First-principles data

- cubic Bi1 K2 O6 Ta1 (space group Fm-3m): r2SCAN+D3(BJ)-ATM (remark: doubtful) total (electronic + ionic) dielectric constant 25.3
- orthorhombic Nb1 P2 Ta1 (space group Pmm2): LDA (remark: doubtful) mean carrier speed at the Fermi energy 3.364 10⁵ m/s
- trigonal Cu2 Ga1 In1 O4 (space group P-3m1), +1.5% uniaxial deformation along [0001]: MACE-MPA-0+D3(BJ) (machine-learned potential) (remark: without LO-TO splitting) highest-frequency Γ mode without LO–TO splitting 653 1/cm
- AgCu2Al3O6 (space group C2/m): GGA-PBEsol min. Al–1NN distance 1.865 angstrom, longest Al–X distance (X = first-shell neighbor) 1.949 angstrom
- tetragonal Cr2 O10 Sb1 Sr5 (space group I4/mmm): PBE+U calculated E_g sampled on the k-grid (possibly larger than the full-zone gap, set to 0 when less than 0.1 eV) 0.00 eV
- tetragonal Ga2 Ge1 Te4 (space group I-4m2), lattice fixed to that of GeSc2Te4: GGA-PBEsol DOS near E_F (about ±0.2 eV) 0.600 states/eV per atom
- rhombohedral Ba1 Fe2 O6 Sn1 (space group R3): GGA-PBEsol heat of formation -1.73 eV atom⁻¹
- orthorhombic Cd3 S2 Se1 (space group Imm2): Stillinger-Weber (force field) Voigt–Reuss–Hill shear modulus 37.78 GPa, VRH Young's modulus 93.25 GPa, Hill-averaged Poisson ratio 0.234, longitudinal sound velocity v_l (polycrystalline) 4.592 km/s, speed of sound (shear waves, polycrystal) 2.705 km/s, Θ_D (elastic) 302.2 K
- Pd3Pt2NiGe3 (space group Pm): MACE-MPA-0 (machine-learned potential) Voigt–Reuss–Hill shear modulus 37.93 GPa, VRH Young's modulus 105.6 GPa, Hill-averaged Poisson ratio 0.392, longitudinal sound velocity v_l (polycrystalline) 4.200 km/s, speed of sound (shear waves, polycrystal) 1.770 km/s, Θ_D (elastic) 241.5 K
- monoclinic Be1 Hg3 S6 Zn2 (space group Cm): r²SCAN hole effective mass (harmonic mean over directions) 0.353 m₀
- orthorhombic Mo1 N2 Ru1 (space group Cmc2_1), (001) in-plane biaxial strain of -2%: GGA-PBE average volume per atom 9.8 Å3/atom
- orthorhombic LiAlSe2 (lithium aluminum selenide) (space group Pna2_1): r²SCAN conduction-band effective mass 0.28 m₀
- orthorhombic Co3 Mn3 N2 Ni2 (space group Pmmm): GGA-PBEsol crystal density 8.017 g/cm³, avg. NN distance r_NN 1.989 angstrom, cell length a 3.650 angstrom, b 3.686 angstrom, lattice constant c 7.497 angstrom
- alpha-cristobalite SiO2 (space group P41212): r²SCAN relative energy vs. the P6222 polymorph -2.01 meV atom⁻¹
- trigonal C2 Pb1 Si1 (space group P3m1), (0001) in-plane biaxial strain of -3%: GW (G₀W₀@PBEsol) calculated electronic band gap 0.85 eV
- tetragonal Ca1 O6 Pb1 Zr2 (space group P4/mmm): PET-OMat-S (machine-learned potential) average volume per atom 14.4 Å3/atom